compound, space group, system, functional, remark, result, lab value
Ta4VN5, P-6m2, "neutral V-on-Ta antisite (site 2 of 2), 40-atom cell", r²SCAN, -, "avg. 1NN radial relaxation around the defect (+ outward, − inward) -0.026 angstrom; maximum host-atom displacement Δr_max 0.046 angstrom", -
Ac2PH2Br, P-3m1, "neutral Ac vacancy, 24-atom cell", HSE, -, theoretical width of the largest electronic gap close to E_F 1.989 eV; theoretical energy separation between the highest filled and lowest empty states 0.000 eV, -
platinum diselenide (PtSe₂), "R-3m, No. 166", "sheet, 5 layers", HSE, -, electron affinity χ 4.56 eV, -
zinc selenide (ZnSe), "R3m, No. 160", "(11-20) surface, 4.0 Å film", HISS, -, ionisation energy 6.85 eV, ZnSe (phase not stated): ionisation energy = 6.82 eV (photothreshold)
SrLa₂Ag, "P4mm, No. 99", "Ba-on-Sr substitution (Ba_Sr), 1 in 8", HSE, -, "near-Fermi-level density of states (DOS, window half-width ≈ 0.4 eV) 1.025 states/eV per atom", -
Ca₂Ag₃Ga₄Al, "P-4m2, No. 115", "neutral Ag-site vacancy (V_Ag) (8-fold site), 30-atom cell, from the pure elements", PET-MAD-S 1.6 (machine-learned potential), -, defect formation energy 1.23 eV, -
SnGe5N8, I-4, "neutral Sn-on-Ge antisite (site 2 of 2), 28-atom cell, from the pure elements", N12, doubtful: it includes the strain energy of another functional's geometry, defect formation energy 0.52 eV, -
Ru₃Co₂Cu (010), "Amm2, No. 38", 5.2 Å film, r²SCAN, doubtful, theoretical band-gap energy 0.00 eV, -